First-principles data

Task: estimate the HSE result for orthorhombic BaCaMg4As4 in Cmme.
Answer: calculated direct gap Eg,dir 1.253 eV

Q: What does LDA give for tetragonal Sr2Pt4Si3 in I-4m2 (-3% isotropic strain within the (100) plane)?
A: The mean atomic volume is 18.1 Å³ per atom.

Task: estimate the rVV10 result for C4H4N8O2 in P21/c (-1.2% uniaxial strain along [001]).
Answer: calculated E_gap 2.01 eV

Q: What does OFR2 give for tetragonal SrLaRu2Pb2 in P4mm (cell parameters taken from SrLaRu2Ge2)?
A: The N(E) within ~0.2 eV of EF is 0.917 states/eV per atom.

Task: estimate the HSEsol result for orthorhombic HfRh5 in Cmmm.
Answer: N(E) within ~0.2 eV of EF 0.723 states/eV per atom

Q: What does r²SCAN give for monoclinic Co6HfZr2Si6 in C2/m (sheared by +1.8% between the [010] and [001] axes)?
A: The average nearest-neighbor distance is 2.345 Å, the shortest Si–neighbor distance in the first coordination shell is 2.215 Å and the longest Si bond length in the first coordination shell is 2.352 Å.

Task: estimate the PET-MAD-S 1.6+D3(BJ) (machine-learned potential) result for trigonal Sn2TiS4Se2 in P3m1.
Answer: bulk modulus K 39 GPa

Q: What does LDA+U give for monoclinic C14H24N2NiO15P4 in C2/c?
A: The calculated E_gap is 3.08 eV.

Q: What does HSE give for trigonal PtAg2CuIn2 in P3m1?
A: The N(E) within ~0.2 eV of EF is 0.215 states/eV per atom.

Q: What does MACE-MPA-0 (machine-learned potential) give for YCo2Al2 in I4/mmm?
A: The mean atomic volume is 16.1 Å³ per atom.

Task: estimate the r2SCAN+rVV10 result for AgSnGaF6 in P3.
Answer: mean atomic volume 13.0 Å³ per atom

Q: What does GFN1-xTB (tight binding) give for triclinic NbS3 (sheared by +4.5% between the [100] and [010] axes) (remark: doubtful)?
A: The E_strain is 2.858 meV per atom and the shear stress σs is 1.246 GPa.

Q: What does GW (G0W0 from HSE06) give for orthorhombic Ag4Cl2IBr in Ama2?
A: The calculated E_gap is 2.73 eV.

Task: estimate the r²SCAN result for rhombohedral LaCuAl4Ge2 in R-3m.
Answer: mean atomic volume 19.8 Å³ per atom

Q: What does r2SCAN+D3(BJ) give for tetragonal Mg2CuGaSe4 in I-4?
A: The formation energy from the elements is -0.99 eV/atom.

Task: estimate the GGA-PBE result for orthorhombic Mn3FeB3 in Cmcm.
Answer: mean atomic volume 8.7 Å³ per atom

Q: What does GGA-PBEsol give for orthorhombic GaAlPAs in Pmm2 (-3% isotropic strain within the (001) plane)?
A: The static dielectric constant ε0 is 12.2.

Task: estimate the HSE result for orthorhombic Ta3Pd in Cmmm.
Answer: polycrystalline transverse sound velocity 1.721 km/s and Debye temperature derived from elastic moduli 225.0 K

Task: estimate the PET-OMat-S (machine-learned potential) result for trigonal CuScSe2 in P3m1.
Answer: C44 25.74 GPa, VRH Poisson's ratio 0.317, vL (polycrystal) 4.588 km/s, polycrystalline transverse sound velocity 2.374 km/s and Debye temperature derived from elastic moduli 285.6 K

Q: What does LDA+SOC give for tetragonal MgAu2CoC in P4/mmm?
A: The magnetic moment per atom is 0.15 Bohr magnetons per atom.

Q: What does PBEsol+DMFT give for tetragonal MnIr4Al5 in P4/mmm (cell parameters taken from MnCo4Al5)?
A: The calculated E_gap is 0.00 eV.

Task: estimate the rVV10 result for orthorhombic CdSnO2 in Pmm2 (under 4 GPa).
Answer: mean atomic volume 16.5 Å³ per atom

Q: What does PBEsol+SOC give for trigonal CoNiAl in P3m1?
A: The N(E) within ~0.2 eV of EF is 1.015 states/eV per atom, the largest single-site spin moment (m_max) is 1.716 Bohr magnetons and the largest single-atom μ_orb (magnitude) is 0.094 Bohr magnetons.

Task: estimate the N12 result for Li10SiP2Se12 in P42mc (-0.5% uniaxial strain along [100]).
Answer: calculated direct gap Eg,dir 1.663 eV

Q: What does GGA-PBEsol give for high-pressure clinoenstatite (MgSiO3) in C2/c (+2% biaxial strain in (100), no Poisson relaxation)?
A: The median optical transition energy is 11.91 eV, the E_strain is 6.591 meV per atom and the direction-averaged in-plane stress σip (positive for tension) is 5.360 GPa.

Q: What does r²SCAN give for orthorhombic KTlAu2I4 in I222 (remark: doubtful: two programs disagree under PBEsol)?
A: The harmonic mean of the directional hole effective masses is 1.904 m0.

Task: estimate the GGA-PBEsol result for monoclinic TiMoTaC3 in C2/m.
Answer: formation energy from the elements -0.57 eV/atom

Q: What does GGA-PBEsol give for orthorhombic BaCu3O4 in Cmmm (-2.25% strain along the [100] axis, no transverse cell relaxation) (remark: doubtful)?
A: The largest single-site spin moment (m_max) is 0.162 Bohr magnetons and the E_strain is 6.661 meV per atom.

Q: What does LDA give for tetragonal InMoIr2 in P4/mmm (cell parameters taken from MgMoIr2)?
A: The calculated E_gap is 0.00 eV.

Task: estimate the GGA-PBEsol result for orthorhombic V11Cu in Immm (remark: doubtful: the average over energy may be far from the value at the Fermi level itself, and can even change the other way).
Answer: N(E) within ~0.4 eV of EF 1.249 states/eV per atom

Task: estimate the r²SCAN result for trigonal Ni2Cu7Sn3 in P3m1 (under 20 GPa).
Answer: mean atomic volume 12.3 Å³ per atom

Task: estimate the GGA-PBEsol result for rhombohedral RbNa2Li3P2 in R-3m (remark: without LO-TO splitting).
Answer: maximum zone-center phonon frequency (no LO-TO splitting) 596 cm-1